When ZrAl2Si (space group I-4m2) is calculated with the RPA on formation and cohesion (on r2SCAN's orbitals), the cohesive energy in the random-phase approximation is 4.67 eV atom⁻¹.